DFT results

## GeNa2PbSe4 (space group Cm), +2.25% biaxial strain parallel to (010), zero out-of-plane strain
SevenNet-l3i5 (machine-learned potential) results
energy relative to the unstrained cell: 3.269 meV/atom
mean in-plane stress, positive in tension: 0.837 GPa

## Sc3SeTe2 (space group P-3m1), uniaxial strain ε = -4.5% along [0001]
r²SCAN results
density of states within about 0.2 eV of the Fermi level: 0.694 states/eV per atom
energy relative to the unstrained cell: 9.674 meV/atom
uniaxial stress, positive in tension: -2.935 GPa

## Cd3HgTl4Cl4 (space group I-42m)
HSE12 results
calculated band gap: 0.00 eV

## NbCrMo (space group Imma)
r²SCAN results
density: 8.626 g/cm³
mean distance to the nearest neighbour: 2.660 Å
lattice constant a: 5.026 Å
lattice constant b: 5.181 Å
lattice constant c: 7.123 Å
mean distance from Cr to its 6 nearest neighbours: 2.528 Å